formula & system & theory & remark & result \\
\hline
Si-terminated bare CoSi$_{2}$(111) surface (outermost trilayer Si-Co-Si) & Si atom (bonded to 2 Cl, and to Co and Si of the surface) of intact adsorbed SiCl2, coverage 0.91 per nm² & r2SCAN+rVV10 & - & bond distance R(Si–Cl) 2.06 Å; silicon–cobalt bond distance to the surface 2.19 Å; Si–Si bond distance to the substrate surface 2.39 Å; height above the topmost non-hydrogen atom of the adsorbate-free surface 1.7 Å \\
amorphous InGaZnO$_{4}$ bearing 6.9 OH groups per square nanometer & Si atom (in Cl5Si2; bonded to 2 Cl and Si, and to O of the surface) of the adsorbed product of the step O-H* + Si2Cl6 → O-Si(SiCl3)Cl2* + HCl (SiCl3 = trichlorosilyl), coverage 0.86 per nm² & r2SCAN+rVV10 & one small patch, and a learned potential made the glass; the surface is metastable, as it has a lower form; the product may have lower forms & bond distance R(Si–Cl) 2.07 Å; internuclear distance of the silicon-silicon bond 2.35 Å; silicon–oxygen bond distance to the surface 1.59 Å; height above the topmost non-hydrogen atom of the adsorbate-free surface 0.7 Å \\
Si(100)-(2×1), with one Cl on each dimer atom & surface Si atom (bonded to Cl and 2 Si, and to C of the adsorbate; 1.8 Å below the adsorbate-free surface's top heavy atom) beside reacted butanal (inserted into a surface Si-Si bond), coverage 0.85 per nm² & r2SCAN+rVV10 & other products may be lower & bond distance R(Si–Cl) 2.05 Å; shortest Si–Si bond 2.33 Å; d$_{max}$(Si–Si) 2.37 Å; substrate–adsorbate bond distance d(Si–C) 1.89 Å \\
Si0.5Ge0.5(100)-(2×1), with one Cl on each dimer atom & surface Si atom (bonded to Cl and 3 Ge; 2.0 Å below the surface's top heavy atom) & r2SCAN+rVV10 & one random arrangement of the alloy & bond distance R(Si–Cl) 2.04 Å; minimum bond distance r$_{min}$(Si–Ge) 2.38 Å; d$_{max}$(Si–Ge) 2.46 Å \\
α-cristobalite SiO2(101) with 4.9 single silanols per nm² & Si atom (in Cl4Si2; bonded to Cl and Si, and to O of the surface) of the adsorbed product of the step O-Si(SiCl3)Cl2* + H → O-Si(SiCl3)Cl* + HCl (earlier: Si2Cl6 binds at O-H and loses Cl as HCl; SiCl3 = trichlorosilyl), coverage 0.61 per nm² & r2SCAN+rVV10 & the product may have lower forms & bond distance R(Si–Cl) 2.05 Å; internuclear distance of the silicon-silicon bond 2.36 Å; silicon–oxygen bond distance to the surface 1.62 Å; height above the topmost non-hydrogen atom of the adsorbate-free surface 1.6 Å \\
clean Mo(110) & Si atom (in ClSi; bonded to Cl, and to 4 Mo of the surface) of reacted SiCl4 (split into ClSi (on Mo) and 3 × Cl (on Mo)), coverage 0.89 per nm² & r2SCAN+rVV10 & other products may be lower & bond distance R(Si–Cl) 2.06 Å; d$_{min}$(Si_ads–Mo_surf) 2.45 Å; longest Si–Mo bond length to the surface 2.70 Å; height above the topmost non-hydrogen atom of the adsorbate-free surface 1.8 Å \\